Simulation summary

Formula	System	Theory	Remark	Reaction energy (products separated) [eV]
Si₀.₅Ge₀.₅(100)-2×1 with one H saturating the dangling bond of each dimer atom	etch step (*Ge)GeH3 → *GeH + GeH2(g) (GeH2 leaving; once the site has reacted with 2 H2), simulation box with 1.22 nm² in-plane area	HSE06-D3(BJ)//r2SCAN+rVV10 with a ωB97M-V cluster correction	r2SCAN+rVV10 missed its lab check on desorption; may include the relief of strain in an etched pit; one random arrangement of the alloy	2.03